potassium nitrite [C2] was studied in DFT (r2SCAN) (remark: without LO-TO splitting), where its top optical phonon equals 1361 cm-1.